Simulation summary

Formula  Space group  Case  Theory  Result
Ta₂PdS₃Se₃  Cm  -  r2SCAN+D3(BJ)  lattice parameter along the a axis 12.28 angstrom; unit-cell edge length b 3.311 angstrom; c-axis lattice parameter 10.09 angstrom
(111) fluorite-type Sn₂Pt surface  -  7.4 Å slab  GGA-PBEsol  calculated band gap E_g 0.00 eV